DFT results

## Ru$_{2}$CoNiAl$_{4}$ (space group Immm, #71)
SCAN results
density of states N(E) averaged over approximately E$_{F}$ ± 0.4 eV: 0.318 states/eV per atom